Calculated properties

| Compound | Case | Theory | Remark | Reaction energy (from the separated reactants to the adsorbed products) [eV] | Reaction energy (from the separated reactants to the separated products) [eV] | Desorption energy of the gaseous product [eV] |
|---|---|---|---|---|---|---|
| non-crystalline HfO2 with 6.7 surface OH groups per square nanometer | reaction C11H19O2* + H2O → Hthd + OH* at a full inhibitor layer of 2,2,6,6-tetramethyl-3,5-heptanedione (enol) (bound by Hthd + OH* → C11H19O2* + H2O; 1.7 per nm²), A = 1.19 nm² per cell | ωB97M-V//r2SCAN+rVV10 | r2SCAN+rVV10 missed its lab check on layers' densities and losses; one patch of a glass that a learned potential made | 0.66 | 1.37 | 0.71 |